First-principles data

Na2SiMoN4 in I-4
functional: LDA
effective mass of electrons: 1.76 m0

Zr8MnNi in C2/m, ε = +1.5% along [010], all other strain components zero
functional: LDA
average DOS within approximately ±0.2 eV of the Fermi level: 1.273 states/eV per atom

Ga6AlBN4As4 in P1
functional: LDA
remark: doubtful: it includes the strain energy of another functional's geometry
formation enthalpy: -0.39 eV per atom

ZrSn4S4Se6 in P3m1
functional: LDA
effective mass of electrons: 0.41 m0

Pt5Cu7 in Cm, -3% biaxial strain in the (001) plane
functional: vdW-DF-C09
average DOS within approximately ±0.4 eV of the Fermi level: 0.598 states/eV per atom

Rh2O3(II)-type Fe2O3, (100)-plane biaxial strain: -2.25%
functional: PBEsol+DMFT
calculated band gap: 3.69 eV
experiment: unstrained Fe2O3 (phase not stated): band gap 2.2 eV (bulk)

CsHgGaF6 in P312
functional: LDA
effective mass of electrons: 0.73 m0

La in Im-3m, pressurized to 2 GPa
functional: r2SCAN
calculated band gap: 0.00 eV
experiment: La (γ, Im-3m) at ambient pressure: band gap 0 eV (metallic, no gap)

Tl4SiC4 in P6_3mc
functional: PBEsol
calculated band gap: 0.00 eV

CIN in P4/nmm
functional: OFR2
calculated band gap: 4.34 eV

BaMn2PSb in I4mm, spins ferromagnetic
functional: PBEsol
mean atomic volume: 20.5 Å³/atom

BaAuP in P-6m2, +1.5% strain applied along the [0001] axis
functional: TPSS
average DOS within approximately ±0.2 eV of the Fermi level: 0.178 states/eV per atom

FeSbO4 in I4_1md
functional: vdW-DF
maximum site-projected spin moment: 3.728 μ_B

Cu2ZnCdGa2S6 in P1, -1.2% biaxial strain in the (001) plane
functional: HSE06
longest Cd–neighbour distance in the first coordination sphere: 2.574 Å
ε⊥ (normal to the (001) plane): 0.801 %

C5H11NO2 in P21/c
functional: LDA
remark: doubtful
hole conductivity effective mass (directional harmonic mean): 4.801 m0

V3Nb3Ge2Si in P-62m, ferromagnetic configuration
functional: r2SCAN
formation enthalpy: -0.57 eV per atom